Computed values

crystal	symmetry	theory	magnetic moment per atom [Bohr magnetons per atom]
orthorhombic Na₂TeO₄ (disodium tellurate)	#55	DFT (r2SCAN)	0.00